Computed values

* As1 Pr1 Te1 Th1 (space group P4/mmm): r2SCAN+rVV10 compression modulus 84 GPa
* Be2GaPTe2 (space group P3m1): r2SCAN meta-GGA compression modulus 67 GPa
* H6 Mg1 Th2 (space group I4/mmm): r2SCAN+rVV10 compression modulus 79 GPa
* Al3 Mo2 Ti4 (space group P-31m): DFT (PBE) compression modulus 144 GPa